DFT results

vdW-DF-cx predicts that the (110) surface of LaOH [F-43m] (11.9 Å film) has an ionization potential (IP) of 4.49 eV.

GGA-PBEsol predicts that a PdRh8(100) slab [I4/mmm, No. 139] (8.0 Å film) has a surface formation energy of 2.86 J/m^2.

GGA-PBEsol gives GeHfNi [Pnma, No. 62] a V/N of 14.9 Å³ per atom.

MACE-MPA-0 (machine-learned potential) gives NiRh3Ru4 [P-6m2, No. 187] a lowest optical-branch frequency at the BZ center (negative for an imaginary mode) of 57.12 cm-1.

GGA-PBEsol predicts that a (10-10) film of Nb2RuAl3 (about 13 Å thick (on the ordered crystal's own axes), with Ge for the outermost Al) has an electron work function of 4.08 eV.

HSE predicts that a bismuth-on-thallium substitution in TlTe (thallium monotelluride) [C2/c, No. 15] (1 in 16) has an average DOS within approximately ±0.4 eV of the Fermi level of 0.103 states/eV per atom.

r2SCAN+rVV10 predicts that a neutral O vacancy (next to 1 Ni and 2 Pt) in CaNiPt3O8 [R-3m] (26-atom cell, from the pure elements) (remark: doubtful: it includes the strain energy of another functional's geometry) has a defect formation energy of 2.89 eV.

HSE gives a carbon-on-nitrogen substitution (site 2 of 2) in BaCaN4 [C2, No. 5] (1 in 16) an average DOS within approximately ±0.4 eV of the Fermi level of 0.312 states/eV per atom.

HLE16 predicts that MgN6 (magnesium azide) [Fddd, No. 70] has an electron effective mass m* of 2.94 mₑ.

r²SCAN predicts that a film, in (11-20) orientation, of GaNTi6 (about 12 Å thick (on the ordered crystal's own axes)) has an average DOS within approximately ±0.2 eV of the Fermi level of 1.077 states/eV per atom.

MACE-MPA-0 (machine-learned potential) predicts that Hf3Zr2TiGe3 [Amm2] has a S-wave velocity of the polycrystalline material of 2.616 km s⁻¹ and a Debye temperature ΘD from the average sound velocity of 326.2 K.

r2SCAN+D3(BJ) predicts that an AgCsS3(110) slab [C2/c, No. 15] (10.3 Å film) (remark: doubtful: a label or description may not fit the structure that was computed) has an electron affinity of 3.04 eV.